Formula & Case & Method & Remark & Isotropic ²⁹Si hyperfine coupling a [MHz] & Axial ²⁹Si hyperfine coupling b (A∥ = a + 2b) [MHz] \\
\hline
4H-silicon carbide & B–P complex (BC–PSi), 4H polytype, charge +1, spin 1/2, on the quasi-cubic site of C and the quasi-cubic site of Si, about C1 symmetry, nucleus: Si with 3 C at 1.87 to 1.90 Å and 1 B at 2.02 Å, 2.02 Å from the atom with the most spin & r2SCAN on HSE06 geometries & the isotropic part lacks core polarization & -4.08 & -12.8 \\